diamond-cubic Ge (Fd-3m) by LDA -> density of states within about 0.4 eV of the Fermi energy 0.046 states/eV per atom
(0001) Mo₃Te₃Tl surface (P6₃/m, No. 176), 4.6 Å thick layer by PBE (remark: doubtful) -> vacuum work function 4.42 eV
Bi₂HgSr₂ (Ibam, No. 72) by revTPSS -> calculated band gap 0.00 eV
Si₄TaTi₃ (Pmmm, No. 47) by PBEsol -> unit cell dimension a 3.567 Å, length of lattice vector b 4.303 Å, c 7.549 Å
Cd₆S₄SeTe (C222, No. 21) by RPBE (remark: doubtful: it includes the strain energy of another functional's geometry) -> formation energy from the elements -0.60 eV per atom
zinc-blende InSb (F-43m), (110) surface, 6.9 Å film by PBEsol (remark: doubtful: the gap is so narrow that the bands may be crossed or inverted) -> calculated minimum direct energy gap 0.796 eV [experiment: bulk InSb (zincblende, F-43m): band gap 0.17 eV (300 K)]
ScGaZnO4 (R3m), (11-20) surface, 6.5 Å film by LDA (remark: doubtful: it includes the strain energy of another functional's geometry) -> surface formation energy 1.44 J/m2
MoNbW (P3m1, No. 156) by r2SCAN -> density of states within about 0.4 eV of the Fermi energy 0.467 states/eV per atom